hafnium-doped, cation-deficient Al<sub>0.75</sub>Sc<sub>0.25</sub>N, hexagonal BN-like polymorph with planarity enforced, 6.25% dopant and 2.08% compensating vacancies on cation sites, epitaxial constraint: wurtzite-phase (0001), biaxial strain -1%, single quasirandom configuration, Al<sub>32</sub>Sc<sub>12</sub>Hf<sub>3</sub>N<sub>48</sub> | PBEsol (remark: not checked against measurements) | energy relative to the wurtzite film 211.0 meV per formula unit